Calculated properties

InGaZnO4 in the amorphous phase, O atom (bonded to 4 Zn at 1.94 to 2.11 Å), pristine structure from quench run 2 by LAK on r2SCAN geometries (remark: such values missed their lab check; a learned potential made the glass) -> ¹⁷O quadrupolar coupling constant C_Q 1.64 MHz